Calculated properties

Zr2TiAg3Zn3In3 (#35); PBEsol; mean distance from Zr to its 12 nearest neighbours: 2.993 Å
HfZr2Ga3Al6 (#69); r²SCAN; mean distance from Zr to its 12 nearest neighbours: 2.918 Å